## C15b Laves phase SnCu4Mg
DFT (PBE) results
lattice parameter along the a axis: 7.095 Å
observed: a = 7.044 Å (cubic, ordered Cu2Mg (C15) type, X-ray diffraction)

## ScGaN2 in P3m1
DFT (PBEsol) results
lattice parameter along the a axis: 3.359 Å
cell length c: 5.235 Å

## ordered GaAs0.5Sb0.5 in Pmm2
DFT (PBE) results
lattice parameter along the a axis: 4.236 Å
lattice parameter b: 12.76 Å
cell length c: 5.972 Å

## Co3La2 in Cmce, iron incorporated on the cobalt sublattice (site 1 of 2), 5.56% Fe
DFT (PBEsol) results
lattice parameter along the a axis: 4.688 Å
lattice parameter b: 10.11 Å
cell length c: 7.660 Å
mean dopant–neighbour distance over the 4 closest atoms: 2.358 Å
lattice volume change on a per-atom basis: 0.331 %

## TiSi2 in C2/c, arsenic incorporated on the silicon sublattice (12-fold site), 1 in 20
DFT (PBEsol) results
lattice parameter along the a axis: 3.519 Å
lattice parameter b: 13.42 Å
cell length c: 3.561 Å
mean dopant–neighbour distance over the 12 closest atoms: 2.789 Å
lattice volume change on a per-atom basis: 0.712 %

## RuCuAl4 in P4/mmm
DFT (r2SCAN) results
lattice parameter along the a axis: 4.273 Å
cell length c: 5.404 Å

## In5Ag4Au3 in Cm
DFT (r2SCAN) results
lattice parameter along the a axis: 9.568 Å
lattice parameter b: 5.711 Å
cell length c: 9.525 Å
ρ: 10.86 g/cm³
average nearest-neighbor distance: 2.802 Å
conventional-cell β: 110.2 °

## ThCN in C2/m
DFT (r2SCAN) results
lattice parameter along the a axis: 7.023 Å
lattice parameter b: 3.959 Å
cell length c: 7.323 Å